DFT results

formula	case	functional	remark	result
a-Si3N4 slab terminated by NH2 (4.3 nm⁻²) and NH (4.3 nm⁻²)	full inhibitor layer of ethanol (bound by EtOH → C2H5O* + H*, opening a bond of the surface), surface cell area 1.16 nm², 1.7 molecules nm⁻²	rev-vdW-DF2//r2SCAN+rVV10	r2SCAN+rVV10 missed its lab check on layers' densities and losses; one more molecule would fit; one patch of a glass that a learned potential made; sensitive to the site; the slab has a lower form; this layer may not form	mean reaction energy per molecule -1.51 eV; reaction energy of re-inserting the least stable molecule into the layer -1.49 eV
amorphous Al2O3 with 7.2 OH per 100 Å² of surface	full inhibitor layer of butylsilane (bound by SiH3(nBu) + H* → SiC4H11* + H2), surface cell area 1.11 nm², 2.7 molecules nm⁻²	HSE06-D3(BJ)//r2SCAN+rVV10	r2SCAN+rVV10 missed its lab check on layers' densities and losses; one patch of a glass that a learned potential made; sensitive to the site; the slab has a lower form	mean reaction energy per molecule -1.45 eV; reaction energy of re-inserting the least stable molecule into the layer -1.22 eV
amorphous HfO2 with 6.7 OH per 100 Å² of surface	full inhibitor layer of butyl(dimethylamino)dimethylsilane (bound by SiMe2(nBu)(NMe2) + H* → SiC6H15* + C2H7N), surface cell area 1.19 nm², 2.5 molecules nm⁻²	optB88-vdW//r2SCAN+rVV10	r2SCAN+rVV10 missed its lab check on layers' densities and losses; one patch of a glass that a learned potential made	mean reaction energy per molecule -1.28 eV; reaction energy of re-inserting the least stable molecule into the layer -1.13 eV
bare (110) face of molybdenum	full inhibitor layer of butyltrihydroxysilane (bound by Si(nBu)(OH)3 → SiC4H11O3* + ½ H2), surface cell area 1.54 nm², 5.2 molecules nm⁻²	optB88-vdW//r2SCAN+rVV10	r2SCAN+rVV10 missed its lab check on layers' densities and losses; its electronic state is in doubt	mean reaction energy per molecule -2.64 eV
bare (110) face of copper	full inhibitor layer of (dimethylamino)trimethylsilane (bound by SiMe3(NMe2) → SiC5H14N* + ½ H2), surface cell area 1.08 nm², 1.9 molecules nm⁻²	RPBE//r2SCAN+rVV10	r2SCAN+rVV10 missed its lab check on layers' densities and losses	mean reaction energy per molecule 1.24 eV; reaction energy of re-inserting the least stable molecule into the layer 1.42 eV
bare (110) face of tungsten	full inhibitor layer of diethyl disulfide (bound by Et2S2 → 2 C2H5S*), surface cell area 1.48 nm², 2.7 molecules nm⁻²	r2SCAN+rVV10	this method missed its lab check on layers' densities and losses	mean reaction energy per molecule -5.13 eV; reaction energy of re-inserting the least stable molecule into the layer -4.49 eV
dried non-crystalline SiO2 featuring exposed, strained Si sites and free OH groups at an areal density of 1.4 nm⁻²	full inhibitor layer of aniline (bound by aniline → C6H6N* + H*, opening a bond of the surface), surface cell area 1.45 nm², 1.4 molecules nm⁻²	r2SCAN+rVV10	this method missed its lab check on layers' densities and losses; one more molecule would fit; one patch of a glass that a learned potential made; sensitive to the site; the slab has a lower form	mean reaction energy per molecule -2.21 eV
bare (0001) face of ruthenium	full inhibitor layer of bis(dimethylamino)dimethylsilane (bound by SiMe2(NMe2)2 → SiC6H17N2* + ½ H2), surface cell area 1.57 nm², 1.9 molecules nm⁻²	r2SCAN+rVV10	this method missed its lab check on layers' densities and losses	mean reaction energy per molecule -1.46 eV; reaction energy of re-inserting the least stable molecule into the layer -0.79 eV
bare (111) face of platinum	full inhibitor layer of acetylacetone (enol) (bound by Hacac → C5H7O2* + ½ H2), surface cell area 1.67 nm², 2.4 molecules nm⁻²	r2SCAN+rVV10	this method missed its lab check on layers' densities and losses; the first product reacted further	mean reaction energy per molecule -1.26 eV; reaction energy of re-inserting the least stable molecule into the layer -1.03 eV
bare TiN(100) slab	full inhibitor layer of diethyl disulfide (bound by Et2S2 → 2 C2H5S*), surface cell area 1.78 nm², 2.8 molecules nm⁻²	rev-vdW-DF2//r2SCAN+rVV10	r2SCAN+rVV10 missed its lab check on layers' densities and losses; its electronic state is in doubt	mean reaction energy per molecule -2.41 eV; reaction energy of re-inserting the least stable molecule into the layer -2.14 eV